Computed values

gas-phase reaction dmbd → CH3C(CH2)CCH2 + CH3, dmbd: 2,3-dimethylbutadiene / a collision-limit estimate on r2SCAN-D4//PBE0-D3(BJ) with Lindemann falloff (remark: not checked against measurements) / lg(k_upper / s⁻¹) at 300 °C, 100 Pa of N2 -11.0
yttrium-doped zinc blende Al0.83Sc0.17N, 8.33 at.% on the cation sublattice, zero pressure, one Al36Sc8Y4N48 SQS / HSE06 on r2SCAN+rVV10 geometries (remark: not checked against measurements) / VBM relative to wurtzite, aligned at the anions -0.05 eV / lowest unoccupied level relative to that of the wurtzite phase, aligned at the anions -0.69 eV
antiparallel bilayer of H-WTe2 on H-MoTe2 in AbA CbC stacking, site letters run upward, cations lowercase and anions uppercase, layers constrained to equal in-plane lattice constants / rev-vdW-DF2 (remark: not checked against measurements) / valence band edge referenced to the upper vacuum level -4.907 eV / CBM vs. vacuum (top surface) -3.922 eV
*COOH → *COH + *O over Rh(211) / r2SCAN+rVV10//rev-vdW-DF2 (remark: not checked against measurements; the slab's lower magnetic state isn't used) / ΔE_rxn (species adsorbed separately) 0.03 eV